Calculations on La2 Mg17 Ru4 in I-42m with DFT (r2SCAN) yield a g(EF) of 0.49 per eV per atom.

With DFT (r2SCAN), we obtain for Al8C3N4 in R-3m a g(EF) of 0.092 per eV per atom.

With r2SCAN+rVV10, we obtain for As4 Ca1 Sr2 U1 in P2/m a g(EF) of 0.24 per eV per atom.

Calculations on F5 N2 Sr4 in Immm with DFT (r2SCAN) yield a g(EF) of 0.15 per eV per atom.

Calculations on Cu1 Pd6 Te1 in C2/m with DFT (r2SCAN) yield a g(EF) of 0.42 per eV per atom.

With DFT (r2SCAN), we obtain for Ga1 Hf3 Ru4 in Pmmm a g(EF) of 0.30 per eV per atom.

With DFT (r2SCAN), we obtain for Ge6 Nd2 Zn3 in Cmcm a g(EF) of 0.19 per eV per atom.

Calculations on In1 Sr3 Zn2 in Cmmm with DFT (r2SCAN) yield a g(EF) of 0.65 per eV per atom.

Calculations on MnIr2Al8 in Immm with DFT (r2SCAN) yield a g(EF) of 0.15 per eV per atom.

With DFT (r2SCAN), we obtain for luberoite (Pt5Se4) a g(EF) of 0.31 per eV per atom.

Calculations on Al4 Cu3 La2 Pt1 in P-4m2 with DFT (r2SCAN) yield a g(EF) of 0.66 per eV per atom.

With r2SCAN+rVV10, we obtain for spinel Yb2MnSe4 a g(EF) of 0.58 per eV per atom.